Computed values

1. rhombohedral LiLa₂FeO₆ in R-3, #148, silicon dopant on an iron site, sublattice concentration 1/4: DFT-r2SCAN (remark: not the ground state) total spin moment per cell 10 μB, maximum spin magnetic moment on a single atom 2.438 μB
2. Cs3MoO3F3 in R3, Cl substituting for O, 1 in 9: DFT-HSE06 computed widest gap in the density of states around EF 2.777 eV, computed energy gap between occupied and unoccupied states 2.693 eV, total spin moment per cell 1 μB
3. orthorhombic Ca₃Mg₂In₃(010) surface in Immm, #71, 12.3 Å thick film: r2SCAN+D3(BJ)-ATM near-Fermi-level density of states (DOS, window half-width ≈ 0.2 eV) 0.576 states/eV per atom
4. rhombohedral KCd₄P₃ in R-3m, #166: DFT-HSE06 computed widest gap in the density of states around EF 0.661 eV, computed energy gap between occupied and unoccupied states 0.661 eV
5. tetragonal ordered Mg₀.₂₅Cd₀.₂₅Zn₀.₅O(100) surface in I-4m2, #119, 4.4 Å thick film: DFT-r2SCAN ionization potential (IP) 4.71 eV
6. tetragonal ordered Ta₀.₅Nb₂.₅W(100) surface in I4/mmm, #139, 11.4 Å thick film: HISS computed energy gap 0.00 eV
7. triclinic Ag₄In₂B₂PSe₇ in P1, #1, intermediate pair: DFT-HSE06 (remark: doubtful: it includes the strain energy of another functional's geometry) pairwise interaction energy ΔE_int (positive = repulsive) -0.465 eV
8. tetragonal Fe₄CoPt₃(100) surface in I4/mmm, #139, 5.6 Å thick film: DFT-PBEsol vacuum work function 5.01 eV
9. GaCl in C2/m, sheet, 1 layer: r2SCAN+D3(BJ) ionization potential (IP) 4.88 eV
10. monoclinic InRhF₆ in C2/m, #12, 2D sheet, 2-layer: SCAN ionization potential (IP) 7.75 eV
11. orthorhombic PdCu₅Zn₆(010) surface in Cmmm, #65, 5.7 Å thick film: DFT-HSE06 computed energy gap 0.00 eV
12. orthorhombic Hf₃SiN in Cmcm, #63: DFT-HSE06 near-Fermi-level density of states (DOS, window half-width ≈ 0.2 eV) 0.323 states/eV per atom
13. Cd5HgO6 in C2/m: r2SCAN+SOC (remark: doubtful: the average over energy may be far from the value at the Fermi level itself, and can even change the other way) near-Fermi-level density of states (DOS, window half-width ≈ 0.4 eV) 0.250 states/eV per atom
14. Zr3Ir2PdAl3 in P-62m: MACE-MPA-0 (machine-learned potential) wavenumber of the lowest-lying optical phonon at the Brillouin zone centre (negative if imaginary) 93.06 cm-1
15. orthorhombic PtAg₄Cu₃ in Pmmm, #47: r2SCAN+SOC (remark: doubtful: it includes the strain energy of another functional's geometry) ΔEf 0.08 eV atom⁻¹
16. Y6In2C in Fm-3m: HISS computed energy gap 0.00 eV